A Co-for-Hf substitution in ordered Hf0.5Zr0.5O2 (Pc, No. 7) (polar orthorhombic phase, Hf and Zr in alternate (001) planes, charge -2, spin 3/2, about C1 symmetry, nucleus: Zr with 7 O at 1.98 to 2.29 Å, 3.6 Å from the atom with the most spin) was studied in DD-PBE0 on HSE06 geometries (remark: hardly checked against measurements for such a metal; the isotropic part is numerically unsure by about 3 MHz; the isotropic part lacks core polarization), where its ⁹¹Zr isotropic hyperfine coupling constant equals -0.55 MHz.
A Hf-for-Zr substitution adjacent to a Ti-for-Zr substitution in monoclinic zirconia (P21/c, No. 14) (charge -1, spin 1/2, about C1 symmetry, nucleus: Zr with 7 O at 2.06 to 2.29 Å, 3.43 Å from the atom with the most spin) was studied in DD-PBE0 on HSE06 geometries (remark: hardly checked against measurements for such a metal; the isotropic part is numerically unsure by about 3 MHz; the isotropic part lacks core polarization), where its ⁹¹Zr isotropic hyperfine coupling constant equals -4.61 MHz.